Computed values

Mn<sub>6</sub>CoAl (P4/mmm, no. 123) by DFT-LDA (remark: doubtful) → volume per atom 10.5 Å³ per atom
Al<sub>2</sub>Ga<sub>2</sub>N<sub>2</sub>PAs (Amm2, no. 38), Amm2 ordering, 50% unlike pairs by MACE-MPA-0 (machine-learned potential) (remark: doubtful: it relaxed to a cell whose proportions differ from the given one's by over 8%) → enthalpy of formation -0.48 eV atom⁻¹
RuVMo<sub>2</sub>N<sub>2</sub> (Amm2, no. 38) by HISS → near-Fermi-level density of states (DOS, window half-width ≈ 0.2 eV) 0.426 states/eV per atom
tin carbide (R3m, no. 160) by GAM → enthalpy of formation 0.93 eV atom⁻¹
ScPdNiGa (F-43m, no. 216) by MACE-MPA-0 (machine-learned potential) → compression modulus 129 GPa
AgPt<sub>2</sub>CoAl<sub>4</sub> (Cmmm, no. 65) by SevenNet-l3i5 (machine-learned potential) (remark: doubtful: it relaxed to a cell whose proportions differ from the given one's by over 8%) → compression modulus 162 GPa
Rh<sub>6</sub>Pt (C2/m, no. 12), +1.6% [010] uniaxial strain by OFR2 → near-Fermi-level density of states (DOS, window half-width ≈ 0.2 eV) 1.421 states/eV per atom
NiAs-type zirconium monotelluride (P6<sub>3</sub>/mmc, no. 194) by vdW-DF-cx → enthalpy of formation -0.88 eV atom⁻¹
Ti<sub>2</sub>NbTe<sub>4</sub> (C2/m, no. 12) by TM → near-Fermi-level density of states (DOS, window half-width ≈ 0.2 eV) 0.707 states/eV per atom, DOS spin polarization near E<sub>F</sub> 8.58 %, maximum local spin moment 0.458 Bohr magnetons
MoTaNb<sub>2</sub>W<sub>4</sub> (C2/m, no. 12) by GGA-PBEsol → near-Fermi-level density of states (DOS, window half-width ≈ 0.2 eV) 0.468 states/eV per atom
Y2PdZnO6 (R-3) by HSE → calculated minimum direct band gap 3.372 eV, directional harmonic mean hole mass ⟨1/m<sub>h</sub>*⟩⁻¹ 1.713 m_0
BeHgCuS<sub>3</sub> (Imm2, no. 44) by rSCAN (remark: doubtful: it includes the strain energy of another functional's geometry) → enthalpy of formation -0.50 eV atom⁻¹